zero-bias junction of w-Zn₀.₆₇Mg₀.₃₃O(0001) with N-terminated VN(111) on both sides, film thickness 8 cation layers, ordered zigzag chains of the minor cation, B1-VN constrained to the film's in-plane lattice, abrupt junctions, one domain, polarization towards the junction considered | r²SCAN+rVV10 (remark: not checked against measurements; an electrode reconstructed) | areal density of contacts from the film's Zn to the electrode's N: 7.3 per nm² | shortest length of contacts from the film's Zn to the electrode's N: 2.04 Å | mean length of contacts from the film's Zn to the electrode's N: 2.14 Å | areal density of contacts from the film's Mg to the electrode's N: 7.3 per nm² | shortest length of contacts from the film's Mg to the electrode's N: 2.25 Å | mean length of contacts from the film's Mg to the electrode's N: 2.28 Å